First-principles data

w-CoO(0001) with a bridging OH density of 5.7 × 10¹⁴ cm⁻² (Co native oxide model), reaction Ru(PhEt)(Et-chd) → Ru(PhEt)* + Et-chd (Ru(PhEt)(Et-chd) = (1-ethyl-1,4-cyclohexadiene)(ethylbenzene)ruthenium), 1.40 nm² surface unit cell by HSE06-D3(BJ)//r2SCAN+rVV10 (remark: r2SCAN+rVV10 missed its lab check on barriers; a lower path may exist) → ΔE‡ relative to the separated reactants 0.41 eV
Cu(100), with half a layer of Cl in fourfold hollows (c(2×2)) versus amorphous SiO2 with 4.1 OH per nm², initial uptake of RuO4 with no inhibitor, p$_{precursor}$ = 10 Pa by transition-state theory on optB88-vdW//r2SCAN+rVV10 (no better than guessing on published processes) (remark: r2SCAN+rVV10 missed its lab check on sticking probabilities; first steps on ideal surfaces, not a film's selectivity; one patch of a glass that a learned potential made; the limits are for a further step that takes 1 s or no time; the slab has a lower form; this approach missed its lab check on selectivity; uptake on Cl-covered Cu is rough) → lower-bound estimate of lg[R(Cl-covered Cu)/R(SiO$_{2}$)], T = 150 °C -5.7, lower-bound estimate of lg[R(Cl-covered Cu)/R(SiO$_{2}$)], T = 250 °C -6.2, lower-bound estimate of lg[R(Cl-covered Cu)/R(SiO$_{2}$)], T = 350 °C -7.2, upper limit of log10 of the uptake rate on Cl-covered Cu over that on SiO$_{2}$ at 150 °C 12.7, upper limit of log10 of the uptake rate on Cl-covered Cu over that on SiO$_{2}$ at 250 °C 12.5, upper limit of log10 of the uptake rate on Cl-covered Cu over that on SiO$_{2}$ at 350 °C 12.3
clean Cu(111) surface, reaction [C4H9S]* + Co(CO)3(NO) → [C4H9S]Co(CO)2(NO)* + CO at a full inhibitor layer of butanethiol (bound by BuSH → C4H9S* + ½ H2; 6.1 per nm²), 1.48 nm² surface unit cell by r2SCAN+rVV10 (remark: not checked against measurements; from a constrained structure, not a true saddle) → ΔE‡ relative to the separated reactants 3.20 eV, reaction barrier from the adsorbed state 3.52 eV
Si(110) at 1 ML H coverage (one H on every top-layer Si), reaction Si-H* + HfCp(NMe2)3 → Si-Hf(C5H5)(NMe2)2* + HNMe2 (HfCp(NMe2)3 = (cyclopentadienyl)tris(dimethylamido)hafnium), cell footprint 1.25 nm², gas pressure set to 10 Pa by transition-state theory on HSE06-D3(BJ)//r2SCAN+rVV10 (remark: r2SCAN+rVV10 missed its lab check on sticking probabilities; a higher saddle may lie on the way) → Arrhenius activation energy of the surface reaction starting from the adsorbed state at 250 °C 0.64 eV, lg(k/s⁻¹) for the reaction starting from the adsorbed state, 250 °C 6.2, log10 of the probability of reaction per gas-surface collision at 250 °C -6.7
(101) surface of α-cristobalite SiO$_{2}$ with 4.9 Si–H bonds per nm², (cyclopentadienyl)tris(dimethylamido)hafnium adsorbed, 1.63 nm² surface unit cell by transition-state theory on r2SCAN+rVV10 (remark: not checked against measurements) → decadic logarithm of the molecular desorption rate constant in s⁻¹ at 150 °C 12.6
amorphous HfO2 with 6.7 OH per nm², reaction HfCl4 → HfCl3* + Cl* at a full inhibitor layer of phenylphosphonic acid (bound by PhPO3H2 + OH* → PC6H5O3* + H* + H2O; 3.3 per nm²), less one molecule per cell,, 1.19 nm² cell by r2SCAN+rVV10 (remark: one patch of a glass that a learned potential made) → TS bond length of the reacting Hf–O pair 3.09 Å, shorter of the two reacting Cl-Hf distances at the TS 2.41 Å, max of the two reacting Cl-Hf distances at the TS 4.65 Å
bare TiN(100), reaction CCTBA → Co2(CO)6* + C6H10* (CCTBA = dicobalt hexacarbonyl tert-butylacetylene) at a full inhibitor layer of butanethiol (bound by BuSH → C4H9S* + ½ H2; 5.6 per nm²), less one molecule per cell,, 1.78 nm² cell, gas at 10 Pa by transition-state theory on optB88-vdW//r2SCAN+rVV10 (remark: not checked against measurements; a surface atom is drawn up, over an unknown barrier; from a constrained structure, not a true saddle; its electronic state is in doubt; the inhibitors move aside, over an unknown barrier; the reference layer relaxed to a lower form; with estimated vibrations) → lg(k/s⁻¹) for the reaction starting from the adsorbed state, 250 °C -51.5
bare Ru(0001), reaction SiH(NMe2)3 → Si(NMe2)3* + H* (SiH(NMe2)3 = tris(dimethylamino)silane) at a full inhibitor layer of butanethiol (bound by BuSH → C4H9S* + ½ H2; 5.7 per nm²), 1.57 nm² cell, gas at 10 Pa by transition-state theory on optB88-vdW//r2SCAN+rVV10 (remark: not checked against measurements; from a constrained structure, not a true saddle; the inhibitors move aside, over an unknown barrier; with estimated vibrations) → Arrhenius activation energy of the surface reaction starting from the adsorbed state at 250 °C 6.02 eV, lg(k/s⁻¹) for the reaction starting from the adsorbed state, 250 °C -47.6, log10 of the probability of reaction per gas-surface collision at 250 °C -60.1